DFT results

We ran DFT (PBEsol) on HfSnSi2O8 (Immm) and found that its electron band mass is 0.34 m0.
When a neutral F interstitial in Nb2O5 (Pbam) (28-atom cell) is calculated with optB88-vdW (remark: doubtful), the theoretical widest DOS gap near the Fermi level E_F is 1.637 eV. Measurements on undoped Nb2O5 (amorphous) find a band gap of 3.4 eV.
We ran HSE06@PBE on a 2D sheet of ordered W0.5Mo0.5S0.5Se1.5 (Pmn2_1) (1 layer) and found that its theoretical lowest direct bandgap is 2.089 eV.
We ran LAK on a neutral vacant oxygen site (Va_O) (site 2 of 4) in ordered HfSn0.5Si0.5O4 (Cmm2) (24-atom cell, from the pure elements) (remark: doubtful: it includes the strain energy of another functional's geometry) and found that its defect formation enthalpy ΔH_f is 5.41 eV.
When antifluorite Be2B (Fm-3m) is calculated with r²SCAN+D3(BJ) (remark: doubtful: it includes the strain energy of another functional's geometry), the formation enthalpy is 0.07 eV/atom. In the lab, it shows a formation enthalpy of -16.7 kcal/mol, or -0.241 eV/atom (298 K).
When the (110) surface of galena (PbS) (Fm-3m) (6.3 Å film) is calculated with DFT-LDA, the surface energy σ is 0.75 J/m^2.
We ran DFT-LDA on neutral zirconium on the tin site (Zr_Sn) in ZrSnS2Se2 (P3m1) (24-atom cell, from the pure elements) (remark: doubtful: it includes the strain energy of another functional's geometry) and found that its defect formation enthalpy ΔH_f is -2.90 eV.
We ran PET-OMAD-S (machine-learned potential) on phosphorus incorporated on the silicon sublattice (P_Si) (site 4 of 5) in ordered Sn0.375Si0.625 (P3m1) (1 in 20) and found that its energy of substitution is -0.13 eV.
When ordered Ta0.5Nb0.5AsO5 (P4mm) is calculated with r²SCANh (remark: doubtful: it includes the strain energy of another functional's geometry), the ΔE_mix vs. P4/nmm NbAsO5 and P4/nmm TaAsO5 is 0.277 meV atom⁻¹.
When MgCdCl4 (C2/m) is calculated with PBE+D3, the theoretical lowest direct bandgap is 4.105 eV.
We ran DFT (PBEsol) on NaCl-type KH and found that its theoretical lowest direct bandgap is 3.256 eV.
When MgZnCd8Se10 (Pm) is calculated with TPSS, the formation enthalpy is -0.67 eV/atom.
When silver incorporated on the ruthenium sublattice (Ag_Ru) in TiRu2Al (P4/mmm) (25% Ag) is calculated with DFT-LDA, the density of electronic states g(E) within roughly 0.4 eV on either side of the Fermi level is 0.373 states/eV per atom.
We ran PW91 on BaMoP2O8 (C2/m) and found that its net spin moment is 0.17 μB/atom.
We ran PBE+rVV10L on La2Y2Sc3AlO12 (P-4) (remark: doubtful: it includes the strain energy of another functional's geometry) and found that its ΔE_mix vs. I-42m LaYAl2O6 and I-42m LaYSc2O6 is 9.697 meV atom⁻¹.
When TaNb4VN6 (P-6) is calculated with r2SCAN meta-GGA, the density of electronic states g(E) within roughly 0.4 eV on either side of the Fermi level is 0.196 states/eV per atom and the ΔE_mix vs. P-6 Ta5VN6 and P-6 Nb5VN6 is 1.181 meV atom⁻¹.